Computed values

## glassy InGaZnO4, Ga atom (bonded to 5 O at 1.83 to 2.06 Å), melt-quench model no. 3, without defects
LAK on r2SCAN geometries results
remark: such values missed their lab check; a learned potential made the glass
quadrupole coupling C_Q of ⁷¹Ga: -21.4 MHz